We ran r2SCAN meta-GGA on CaPtBe in P63/mmc and found that its density is 7.21 g/cm³, its energy above competing phases is 43 meV/atom, its cohesive energy is 4.60 eV/atom and its states at Fermi level is 0.34 per eV per atom.
When PdAuCd$_2$ in Fm$\bar{3}$m is calculated with DFT (PBE), the density is 11.92 g/cm³, the energy above competing phases is 9 meV/atom, the cohesive energy is 2.35 eV/atom and the states at Fermi level is 0.32 per eV per atom.
When Pt$_3$B$_{12}$S$_8$ in R$\bar{3}$m is calculated with r2SCAN meta-GGA, the density is 5.33 g/cm³ and the cohesive energy is 5.32 eV/atom.
We ran DFT (PBE) on Be$_2$Zn in Fd$\bar{3}$m and found that its density is 4.62 g/cm³, its energy above competing phases is 64 meV/atom, its cohesive energy is 2.79 eV/atom and its states at Fermi level is 0.12 per eV per atom.
We ran r2SCAN+rVV10 on K$_2$Ag$_2$ZrTe$_4$ in C222 and found that its density is 4.99 g/cm³, its energy above competing phases is 16 meV/atom and its cohesive energy is 3.55 eV/atom.
We ran r2SCAN+rVV10 on lanthanum monogermanide in Cmcm (no spin) and found that its density is 6.56 g/cm³, its cohesive energy is 5.08 eV/atom and its states at Fermi level is 0.832 per eV per atom.
We ran r2SCAN meta-GGA on Lu5Ir2 in C2/c and found that its density is 12.38 g/cm³, its energy above competing phases is -13 meV/atom, its cohesive energy is 5.88 eV/atom and its states at Fermi level is 0.74 per eV per atom.
When CuFe2S6 in Pmn21 is calculated with r2SCAN+rVV10, the density is 4.75 g/cm³, the energy above competing phases is 39 meV/atom, the cohesive energy is 4.02 eV/atom and the states at Fermi level is 0.18 per eV per atom.
We ran r2SCAN meta-GGA on CaUSi in P4/nmm and found that its density is 6.92 g/cm³, its cohesive energy is 4.38 eV/atom and its states at Fermi level is 1.06 per eV per atom.
When SrYSi$_4$N$_7$ in P6$_3$mc is calculated with r2SCAN meta-GGA, the density is 4.18 g/cm³, the energy above competing phases is -3 meV/atom and the cohesive energy is 5.94 eV/atom.
When TaVO$_2$(PO$_4$)$_2$ in P4/n (no spin) is calculated with r2SCAN meta-GGA, the density is 4.68 g/cm³ and the cohesive energy is 6.00 eV/atom.
When tetragonal BaNi$_2$As$_2$ is calculated with r2SCAN+rVV10, the density is 6.80 g/cm³, the energy above competing phases is -8 meV/atom, the cohesive energy is 4.39 eV/atom and the states at Fermi level is 0.69 per eV per atom.
We ran r2SCAN meta-GGA on Lu2NiIr in Fm-3m and found that its density is 13.75 g/cm³, its energy above competing phases is 5 meV/atom, its cohesive energy is 5.87 eV/atom and its states at Fermi level is 0.48 per eV per atom.
When CaCu$_5$ in P6/mmm is calculated with r2SCAN meta-GGA, the density is 6.72 g/cm³, the cohesive energy is 3.71 eV/atom and the states at Fermi level is 0.384 per eV per atom.
We ran r2SCAN meta-GGA on Dy5Pd2Sb in I4/mcm and found that its density is 9.40 g/cm³, its energy above competing phases is 1 meV/atom and its states at Fermi level is 0.61 per eV per atom.
We ran r2SCAN meta-GGA on Ba$_2$RhTaO$_6$ in Fm$\bar{3}$m and found that its density is 8.18 g/cm³ and its cohesive energy is 6.19 eV/atom.
We ran r2SCAN+rVV10 on LiRe$_2$Al$_2$ in I4/mmm and found that its density is 10.16 g/cm³, its energy above competing phases is 27 meV/atom, its cohesive energy is 5.27 eV/atom and its states at Fermi level is 0.33 per eV per atom.
When scheelite-type strontium chromate is calculated with r2SCAN+rVV10, the density is 4.14 g/cm³, the energy above competing phases is 10 meV/atom and the cohesive energy is 5.43 eV/atom. As measured, SrCrO4 (monoclinic, P21/c) has a density of 3.895 g/cm³ (288 K).
When Ac$_3$Mg$_3$Ni$_2$Zn in P$\bar{6}$2m is calculated with r2SCAN meta-GGA, the density is 6.90 g/cm³, the cohesive energy is 3.13 eV/atom and the states at Fermi level is 0.626 per eV per atom.
We ran r2SCAN+rVV10 on Zr$_2$ReNi in Fm$\bar{3}$m and found that its density is 10.39 g/cm³, its energy above competing phases is 77 meV/atom, its cohesive energy is 6.54 eV/atom and its states at Fermi level is 0.53 per eV per atom.
When Tl2HgO2 in I4/mmm is calculated with r2SCAN+rVV10, the density is 10.15 g/cm³, the energy above competing phases is 140 meV/atom and the cohesive energy is 2.73 eV/atom.
We ran r2SCAN meta-GGA on ZrCu$_2$As$_2$ in Cmcm and found that its density is 7.76 g/cm³, its energy above competing phases is 30 meV/atom, its cohesive energy is 4.39 eV/atom and its states at Fermi level is 0.28 per eV per atom.
We ran r2SCAN+rVV10 on CaSnO3 in R3c and found that its density is 5.48 g/cm³, its energy above competing phases is 30 meV/atom and its cohesive energy is 5.39 eV/atom. Measurements on CaSnO3 (perovskite type, Pnma) find a density of 5.572 g/cm³ (X-ray cell volume).
When zinc antimonite in P4$_2$/mbc is calculated with r2SCAN+rVV10, the density is 5.82 g/cm³, the energy above competing phases is -10 meV/atom and the cohesive energy is 4.19 eV/atom.
When Pd4PtSnP in P4/nmm is calculated with r2SCAN meta-GGA, the density is 11.65 g/cm³, the energy above competing phases is 68 meV/atom, the cohesive energy is 4.58 eV/atom and the states at Fermi level is 0.46 per eV per atom.
When YScNi$_2$ in Fm$\bar{3}$m is calculated with DFT (PBE), the density is 5.89 g/cm³, the energy above competing phases is 62 meV/atom, the cohesive energy is 4.87 eV/atom and the states at Fermi level is 0.71 per eV per atom.
We ran r2SCAN meta-GGA on Tb5Al4C6H2 in R3m and found that its density is 6.83 g/cm³, its energy above competing phases is 69 meV/atom and its states at Fermi level is 0.13 per eV per atom.
When NaCoS$_2$ in P$\bar{3}$m1 is calculated with DFT (PBE), the density is 3.69 g/cm³, the energy above competing phases is -21 meV/atom and the cohesive energy is 3.75 eV/atom.
When RuRhGeAs$_3$ in Pm is calculated with r2SCAN meta-GGA, the density is 8.20 g/cm³, the cohesive energy is 4.45 eV/atom and the states at Fermi level is 0.157 per eV per atom.
When Ca3Pb2Bi2O12 in P-31c is calculated with r2SCAN+rVV10, the density is 7.01 g/cm³, the energy above competing phases is 25 meV/atom and the cohesive energy is 4.53 eV/atom.
When RbICl in I4/mmm is calculated with r2SCAN+rVV10, the density is 3.51 g/cm³ and the cohesive energy is 2.71 eV/atom.
When MoRuAs$_2$ in P2$_1$/m is calculated with r2SCAN meta-GGA, the density is 9.09 g/cm³, the energy above competing phases is 110 meV/atom, the cohesive energy is 4.66 eV/atom and the states at Fermi level is 0.64 per eV per atom.